Calculated properties

PrY7MnIn3 (P63mc, no. 186) / DFT-PBE / mean atomic volume: 28 A^3/atom